We ran PET-OMat-S (machine-learned potential) on Pd2NiTi [P4/mmm] (pressurized to 9 GPa) and found that its volume is 13.4 Å³/atom.
When Pb2AlTaO6 [Fm-3m] (-3% biaxial strain in the (001) plane, other dimensions held) is calculated with SevenNet-l3i5 (machine-learned potential), the strain energy per atom is 30.81 meV atom⁻¹ and the direction-averaged in-plane stress σ_ip (positive for tension) is -14.45 GPa.
When ZnCu2SiSe4 [I-42m] is calculated with PET-OMAD-S (machine-learned potential), the ΔE_f is -0.39 eV/atom.
We ran DFT (r2SCAN) on SrBaNCl [R3m] and found that its density ρ is 4.505 g/cm³, its average nearest-neighbor distance ⟨d_NN⟩ is 2.791 Å, its a is 3.980 Å and its ⟨d_NN⟩ (N site, 6-fold coordination) is 2.698 Å.
We ran DFT (PBEsol) on AgSrSCl [P4/nmm] (uniaxial strain ∥ [001]: -1.2%) and found that its computed energy band gap is 1.28 eV.
We ran DFT (r2SCAN) on AgCuZnSiSe4 [I-4] and found that its volume is 22.6 Å³/atom.
We ran BEEF-vdW on CoFe2Rh6Zr3 [C2/m] (remark: not the ground state; doubtful) and found that its volume is 15.4 Å³/atom.
When Fe4RuV [F-43m] is calculated with DFT (PBEsol) (remark: doubtful), the frequency of the lowest Γ-point optical mode (negative values denote imaginary frequencies) is 96.20 cm⁻¹.